First-principles data

Ni3Al4 (R-3m)
functional: EAM (force field)
remark: doubtful: it relaxed to a cell whose proportions differ from the given one's by over 8%
bulk modulus B_0: 75 GPa

Sn2SiGe (Imm2)
functional: GFN1-xTB (tight binding)
bulk modulus B_0: 65 GPa